intermetallic MoNiPt₆ (space group #123); r²SCAN; electron occupation of the 4d subshell per molybdenum atom: 5.1; occupied Mo 4d band centre relative to EF: -3.61 eV; electron occupation of the 3d subshell per nickel atom: 8.7; occupied Ni 3d band centre relative to EF: -2.03 eV; electron occupation of the 5d subshell per platinum atom: 8.9; occupied Pt 5d band centre relative to EF: -3.86 eV
sodium strontium iron hydride NaSrFeH₆ (space group #216); r²SCAN; V/N: 10.8 Å³/atom
AlCrSbO6 (space group P42nm); HSE06; theoretical bandgap: 2.07 eV
intermetallic RhPtSn₄ (space group #123); r²SCAN; density of states at the Fermi level with spin-orbit coupling: 0.27 per eV per atom